Compound	Case	Theory	Remark	¹⁷O quadrupolar coupling constant C_Q [MHz]
amorphous InGaZnO4 generated with a cooling rate of 270 K/ps	O atom (bonded to 2 In, 1 Ga and 1 Zn; 3.71 Å from the defect) at interstitial H (charge +1; as a hydroxyl; nearest metals Zn at 2.6 Å, In at 2.6 Å, In at 2.7 Å, Ga at 3.4 Å and Ga at 3.4 Å)	HSE06 on r²SCAN geometries	such values missed their lab check; a learned potential made the glass	3.51